Calculated properties

Crystal & Space group & Case & Theory & Remark & Result \\
\hline
gaseous i-C3F7I & - & name: heptafluoro-2-iodopropane & ωB97X-D3(BJ) & - & shortest bond distance r(C–F) 1.335 Å; largest bond distance r(C–F) 1.359 Å; distance between bonded carbon atoms 1.552 Å; carbon–iodine bond length 2.125 Å \\
CaRu$_2$As$_2$ & I4/mmm, #139 & r2SCAN-relaxed structure & LAK + Boltzmann transport with a constant mean free path & the same calculation in r2SCAN missed its lab check & normal Hall coefficient at 295 K (low field along a, negative for n-type conduction) 2.59 ×10⁻¹⁰ m³/C; initial slope dρ_H/dB of the ordinary Hall resistivity at 295 K for B ∥ c (negative if electron-like) -4.35 ×10⁻¹⁰ m³/C; low-field ordinary Hall constant at 295 K, averaged over field directions (positive if hole-like) 0.279 ×10⁻¹⁰ m³/C \\
Ti(CH$_3$)$_2$Cl$_2$···Al(CH$_3$)$_2$Cl product complex formed by gas-phase ligand exchange between Ti(CH$_3$)Cl$_3$ and Al(CH$_3$)$_3$ & - & calculated as a singlet & r2SCAN-D4//ωB97X-D3(BJ) & not checked against measurements & relative enthalpy at 298 K (vs. separated reactants) -62.4 kJ mol⁻¹ \\
intact O$_2$ molecule in the interstitial space of amorphous In–Ga–Zn oxide (In/Ga/Zn = 10/1/1) & - & void-adjacent site where it sits as triplet O$_2$ in charge state 0, neither O bonded to a metal, E$_F$ at the CBM, relative to O$_2$ gas & HSE06 (relaxed in HSE06) & a learned potential made the glass; not checked against measurements, and a related check on crystals missed; without dispersion; one site in one model; includes a lasting rearrangement of the glass & defect formation energy, q = -2 0.56 eV \\
clean Mo(110) & - & reaction Me* + H* → CH4 (ligand's removal by adsorbed hydrogen; following CH4 → Me* + H*), A = 1.12 nm² per surface cell & rev-vdW-DF2//r2SCAN+rVV10 & not checked against measurements & net reaction energy to the desorbed, separated products 0.92 eV; reaction energy to the adsorbed products, before desorption 0.81 eV; energy of desorption of the gaseous product 0.11 eV \\
copper (Cu) & Fm$\bar{3}$m, #225 & $\mathrm{Ge_{Cu}}$ defect & r2SCAN & the same calculation in PBEsol missed its lab check & V$_{rel}$ 3.7 Å^3; dE_f/dε for biaxial strain in the (111) plane, tension positive -48 meV/%; dE_f/dε (uniaxial stress ∥ [100], tensile ε > 0) -6 meV/% \\
gallium nitride (GaN) & P6$_3$mc, #186 & slip by 1/3[$\bar{1}$2$\bar{1}$0] on the (10$\bar{1}$0) plane, slip plane between atomic planes 1.84 Å apart, n = 2×10²⁰ cm⁻³ & r2SCAN & - & modulus of the Burgers vector for this slip 3.184 Å \\
the reaction Al(CH3)2BrCl* → Al(CH3)2Br* + Cl* on Al/Sc-terminated Al3Sc(111) & - & - & harmonic transition-state theory on optB88-vdW//rev-vdW-DF2 & the same calculation in rev-vdW-DF2 missed its lab check on barriers & log10 of the rate constant of the forward reaction in s⁻¹ at 200 °C 10.3; log10 of the rate constant of the forward reaction in s⁻¹ at 300 °C 10.6; log10 of the rate constant of the forward reaction in s⁻¹ at 400 °C 10.9; log10 k$_b$ (s⁻¹ per site, unit coverages) at 300 °C 8.6 \\